Simulation summary

Compound; Symmetry; Method; Result; experimental value
AmBO3; Pnma; hybrid DFT (HSE06); theoretical band gap Eg 3.4 eV; -
tetragonal Nb2CoB2; P4/mbm; DFT (r2SCAN); "maximum local magnetic moment 1.70 Bohr magnetons; magnetization 0.42 T; spin polarization ratio at the Fermi energy (absolute value) 6 %; lowest energy among non-FM spin configurations, referenced to FM 19 meV per magnetic atom"; -
orthorhombic BaPa2O6; Immm; DFT (r2SCAN); formation energy from the elements -3.7 eV atom⁻¹; -
tetragonal ZrNb2B2; P4/mbm; DFT (r2SCAN); "modulus of elasticity in shear 136 GPa; E 333 GPa"; -
Y2CrVO8; F222; r2SCAN+U; "volume expansion upon Li insertion 3.4 %; average Li insertion potential vs. Li metal 2.40 V; avg. E_bind of interstitial Li 2.40 eV atom⁻¹; decomposition energy after filling with lithium (negative if stable) 73 meV per atom; V_avg for Li intercalation 2.40 V"; -
monoclinic K2Bi3Te6; C2/m; DFT (r2SCAN); V/N 40 A^3/atom; -
cubic Cs2KYBr6; Fm-3m; r2SCAN with spin-orbit coupling; "VB-edge spin splitting Δv from r2SCAN 0.000 meV; Rashba parameter at the VBM (r2SCAN) 0.00 eV Å; CB-edge spin splitting Δc from r2SCAN 0.000 meV; Rashba coupling strength αR at the bottom of the conduction band in r2SCAN 0.00 eV Å; valley splitting energy at the top of the valence band with the r2SCAN meta-GGA 0.000 meV"; -
hexagonal LuBeGa; P63/mmc; DFT (r2SCAN); "D_calc 8.28 g/cm^3; decomposition energy (negative if stable) 39 meV per atom; cohesive energy of the solid 4.12 eV atom⁻¹; D(EF) 0.40 per eV per atom"; -
rhombohedral MnPdF6; R-3; r2SCAN+U; formation energy from the elements -2.1 eV atom⁻¹; -
orthorhombic BeB7; Ima2; DFT (r2SCAN); formation energy from the elements -0.1 eV atom⁻¹; -
orthorhombic K2PdP2; Immm; DFT (PBE); "D_calc 3.60 g/cm^3; decomposition energy (negative if stable) 156 meV per atom; cohesive energy of the solid 2.87 eV atom⁻¹; D(EF) 0.61 per eV per atom"; K2PdP2 (K2PdAs2 type, Cmcm): density 3.142 g/cm³ (X-ray)
rhombohedral KPd2S3; R-3m; hybrid DFT (HSE06); V/N 23 A^3/atom; -